DFT results

| formula | case | theory | remark | W 4f7/2 core-electron binding energy (CEBE) from the Fermi level, with one-line calibration to experiment [eV] | W 4f XPS chemical shift from the mean line of the electrode interior in the defect-free stack [eV] |
|---|---|---|---|---|---|
| monoclinic HfO2(010) between W(110) electrodes with 5.6 more O per nm² | W atom (bonded to 1 Cl at 2.58 Å and 10 W at 2.59 to 3.21 Å; bonded to the added Cl; in the electrode's outer plane) at Cl on O's site (2.1 Å into the monoclinic HfO2(010) from the electrode's outer plane) in a stack | r²SCAN ΔSCF | atoms' shifts narrowly missed their lab check; one small model of the interface; includes a wider rearrangement of the stack; atoms move off their sites | 30.73 | -0.36 |